An arsenic substitutional on germanium (As_Ge) (next to 3 Ge and 1 Si) in orthorhombic SiGe (space group Cmc2_1) (1-in-18 replacement) was studied in HSE06 (remark: doubtful: it includes the strain energy of another functional's geometry), where its ΔE_sub equals 0.48 eV.